compound & symmetry & system & functional & result \\
\hline
BeCu$_{2}$I$_{4}$ & I$\bar{4}$2m, no. 121 & - & DFT-PBEsol & elastic stiffness constant C$_{13}$ 23.64 GPa; elastic stiffness constant C$_{33}$ 41.78 GPa; elastic stiffness constant C$_{44}$ 22.13 GPa; ν (Hill average) 0.274; polycrystalline P-wave velocity 2.959 km s⁻¹; transverse elastic wave velocity in the polycrystal 1.651 km s⁻¹ \\
VCo7 & P-6m2 & Fe substituting for Co (site 2 of 3), 1 in 21 & PET-OMat-S (machine-learned potential) & substitution energy 0.1 eV \\